{"formula": "CaI2(0001) [P-3m1]/BN(0001) [P6_3/mmc] interface", "xc": "r2SCAN+rVV10", "interfacial work of separation [J m⁻²]": 0.227, "shortest distance across the interface [Å]": 3.62, "interface dipole [eV]": 0.108}
{"formula": "CaSnO3(0001) [R-3]/MoSe2(0001) [P6_3/mmc] interface", "xc": "r2SCAN+rVV10", "interfacial work of separation [J m⁻²]": 0.457, "shortest distance across the interface [Å]": 3.20, "interface dipole [eV]": -0.523}
{"formula": "Ge2As2Te5(0001) [P-3m1]/SbI3(0001) [R-3] interface", "xc": "r2SCAN+rVV10", "interfacial work of separation [J m⁻²]": 0.255, "shortest distance across the interface [Å]": 3.98, "interface dipole [eV]": 0.127}
{"formula": "I41/amd Sn(100) on Im-3m V(110)", "xc": "r2SCAN+rVV10", "interfacial work of separation [J m⁻²]": 2.95, "shortest distance across the interface [Å]": 2.75, "contact potential difference [eV]": -0.844}